{"formula": "NiCu6Sn", "sg": "Pmma", "xc": "r2SCAN", "E_f [eV atom⁻¹]": 0.01}
{"formula": "ArYF3", "sg": "#4", "case": "spin-paired calculation", "xc": "r²SCAN+rVV10", "E_f [eV atom⁻¹]": -3.45}
{"formula": "hafnium dioxide", "sg": "#62", "lab value": "HfO2 (phase not stated): formation enthalpy -271.5 kcal/mol (298 K)", "xc": "r2SCAN", "E_f [eV atom⁻¹]": -3.67}
{"formula": "BiP2O6F", "sg": "#2", "xc": "r²SCAN+rVV10", "E_f [eV atom⁻¹]": -2.28}